First-principles data

VMnIrNi in Pmmm; DFT (PBEsol) (remark: doubtful); mean atomic volume 12.0 Å³/atom
calcium zinc telluride Ca2ZnTe3 in Immm; r2SCAN meta-GGA; mean atomic volume 29.8 Å³/atom
Pd8CuAgIn6 in I4/mmm; DFT (PBEsol); mean atomic volume 16.4 Å³/atom
titanium silicide TiSi in Cmmm; r2SCAN meta-GGA; mean atomic volume 14.4 Å³/atom